Calculations on KNa2VO4 in I-42m with PET-MAD-S 1.6 (machine-learned potential) yield a frequency of the lowest Γ-point optical mode (negative values denote imaginary frequencies) of 120.4 cm^-1.
Calculations on C48H20Cl4 in P-1 (at 2 GPa) with PET-MAD-S 1.6+D3(BJ) (machine-learned potential) yield a frequency of the lowest Γ-point optical mode (negative values denote imaginary frequencies) of 49.22 cm^-1.